Simulation summary

Formula	Space group	System	Functional	Result
orthorhombic Ni2 Pd4 Sc1(001)	Cmmm, #65	-	DFT-PBEsol	surface energy 2.01 J/m2
monoclinic In3 Lu1 O6	P21/c, #14	non-spin-polarized	DFT-r2SCAN	density 7.98 g/cm³; cohesive energy 5.14 eV/atom